Simulation summary

PBEsol run on ordered In0.25Ga0.75, slab model of the (100) surface, ~8 Å thick ({110} of the parent tetragonal lattice), outermost Ga replaced by Zn finished: ⟨dNN⟩ = 2.844 angstrom, height difference Δz between the highest and lowest atoms = 6.843 angstrom, nearest-neighbor distance between a substituted site and the rest of the film = 2.801 angstrom